Calculated properties

the trigonal ordered In₀.₅Ga₀.₅P (112̄0) surface [P3m1] (film thickness 4.0 Å) was studied in HSE06@PBE, where its E_vac − E_VBM equals 6.1 eV.

Within DFT (PBEsol), orthorhombic ordered W₀.₅Mo₀.₅N [Imm2] is found to have a density of states within about 0.2 eV of the Fermi energy of 0.519 states/eV per atom.

In2AlGaS6 [R3] was studied in PBE+D3 (remark: doubtful: it includes the strain energy of another functional's geometry), where its E_mix (ref. InGaS₃ and InAlS₃, both R3c) equals -0.680 meV per atom.

rhombohedral ordered Cd₀.₂Zn₀.₈S [R3m] was studied in DFT-LDA, where its directional harmonic mean hole mass ⟨1/mh*⟩⁻¹ equals 0.517 m_0.

Within DFT-LDA, the tetragonal Ga2 In1 P3 (100) surface [I4̄m2] (film thickness 5.9 Å) is found to have an E_vac − E_VBM of 5.4 eV.

the orthorhombic B2 Sc1 Ta1 (100) surface [Pmn2₁] (film thickness 7.8 Å) was studied in PET-OMat-S (machine-learned potential), where its surface energy per unit area equals 2.6 J/m2.

rhombohedral Mn1 Se1 [R3̄m] was studied in TPSS, where its maximum spin magnetic moment on a single atom equals 4.243 μ_B.

Within PBE+D3(BJ), a sheet of BiSbSeTe2 [C2/m] (2 layers) is found to have a mean NN distance of 2.999 angstrom, an out-of-plane distance between the outermost atoms of 17.11 angstrom and an average layer-to-layer distance of 9.913 angstrom.

Within DFT (PBE), Cd replacing Al (site 2 of 3) in orthorhombic Al3 Mg5 [Amm2] (substitution level 1/24) is found to have an a-axis length of 5.026 angstrom, a cell parameter along the b axis of 6.113 angstrom, a lattice parameter c of 10.54 angstrom, a mean distance between the dopant and its 12 nearest neighbours of 3.094 angstrom and a relative variation of the volume per atom of 0.436 %.

Within DFT (PBEsol), Ti replacing vanadium in rhombohedral F3 Li1 V1 [R3c] (with 25% titanium) is found to have an a-axis length of 5.160 angstrom, a lattice parameter c of 14.10 angstrom, a mean distance between the dopant and its 6 nearest neighbours of 2.091 angstrom and a relative variation of the volume per atom of 1.243 %.

Within MACE-MPA-0 (machine-learned potential), rhombohedral ordered Na₀.₅Li₀.₅Ta₀.₅Nb₀.₅O₃ [R3] is found to have an incompressibility of 98 GPa.

the rhombohedral Al1 N4 Y3 (112̄0) surface [R3̄m] (film thickness 8.3 Å) was studied in HSEsol, where its E_vac − E_VBM equals 3.4 eV.

Within HSE06@PBE, a neutral S vacancy defect (site 1 of 7) in trigonal ordered WS₁.₇₅Se₀.₂₅ [P3m1] (48 atoms/cell) is found to have a calculated width of the largest electronic gap close to EF of 0.630 eV and a calculated gap between the highest occupied and lowest unoccupied levels of 0.630 eV.

Within PBE+D3(BJ), the (001) surface of MgSn2O5 [Cmcm] (10.2 Å film) is found to have an E_vac − E_VBM of 6.4 eV.

A (001)-cut slab of Fe1 Mo2 (approximately 13 Å thick, {110} in cubic notation, with tungsten replacing the outermost molybdenum) was studied in DFT (PBE), where its mean NN distance equals 2.586 angstrom, its out-of-plane distance between the outermost atoms equals 10.52 angstrom and its nearest-neighbour separation between a substitutional atom and the host film equals 2.570 angstrom.

Within LAK, the orthorhombic Ca1 O2 Pb1 (100) surface [Pmma] (film thickness 9.8 Å) is found to have an electron affinity (EA) of 1.8 eV.

Co4HfZrSi4 [C2/m] was studied in DFT (PBEsol), where its ΔEf equals -0.9 eV per atom.

monoclinic S2 Sb2 Te1 [Cm] was studied in HSE06@PBE, where its calculated band gap Eg equals 0.7 eV.

Within DFT (PBE), orthorhombic ordered K₀.₅Rb₀.₅Mg₂AsS [C222] is found to have an average distance from K to its 4 nearest neighbors of 3.257 angstrom.

A sheet of SnGeSe2 [Pmc21] (3 layers) was studied in DFT-LDA (remark: doubtful), where its electron affinity (EA) equals 4.6 eV.

The (100) surface of Pd3Ag [I4/mmm] (3.9 Å film) was studied in r2SCAN meta-GGA, where its vacuum work function equals 4.8 eV.

Al substituting for Mn in a sheet of MnBi2Te4 (1 in 4) was studied in DFT-LDA (remark: doubtful: it includes the strain energy of another functional's geometry), where its substitution energy E_sub equals -1.2 eV.

the hexagonal Ba1 Na1 P1 (101̄0) surface [P6̄2m] (film thickness 6.8 Å) was studied in PW91, where its electron affinity (EA) equals 1.3 eV.

Within DFT (PBEsol), the (0001) surface of MoPb2 [P6222] (7.6 Å film) is found to have a mean NN distance of 2.762 angstrom, a separation of the film's two opposite outermost atomic planes of 5.692 angstrom and a shortest interatomic distance of 2.405 angstrom.

the rhombohedral Na1 S2 Y1 (112̄0) surface [R3̄m] (film thickness 4.0 Å) was studied in optB88-vdW, where its electron affinity (EA) equals 2.9 eV.

Within r2SCAN meta-GGA, Fe2CoPt2Mn2Ni [C2/m] (remark: doubtful: it includes the strain energy of another functional's geometry) is found to have an E_mix (ref. Fe₂CoPt₂Ni₃ and Fe₂CoPt₂Mn₃, both C2/m) of -12.91 meV per atom.

Within PBEsol+D3(BJ)+U, Ga replacing Zn (site 2 of 2) in rhombohedral ordered Cd₀.₅Zn₀.₅S [R3m] (substitution level 1/8) is found to have a calculated width of the largest electronic gap close to EF of 0.903 eV and a calculated gap between the highest occupied and lowest unoccupied levels of 0.000 eV.

the rutile-type MgH₂ (001) surface (film thickness 6.0 Å) was studied in rev-vdW-DF2, where its E_vac − E_VBM equals 5.8 eV.

Pb substituting for Al in In2AlGaO6 [R3] (1 in 4) was studied in RPBE (remark: doubtful), where its M_tot per cell equals 0.481 μ_B and its maximum spin magnetic moment on a single atom equals 0.108 μ_B.

Within RPBE, the tetragonal Al1 Na1 Si1 (100) surface [P4/nmm] (film thickness 16.4 Å) (remark: doubtful: it includes the strain energy of another functional's geometry) is found to have a surface energy per unit area of 0.5 J/m2.

monoclinic ordered CaI₀.₂₅Br₁.₇₅ [Cm] was studied in DFT (PBEsol), where its directional harmonic mean hole mass ⟨1/mh*⟩⁻¹ equals 1.467 m_0 and its E_mix (ref. CaBr₂ and CaI₂, both Pnnm) equals 4.812 meV per atom.

the orthorhombic Si4 Ti1 V1 (110) surface [F222] (film thickness 4.0 Å) was studied in AM05, where its calculated band gap Eg equals 0.0 eV.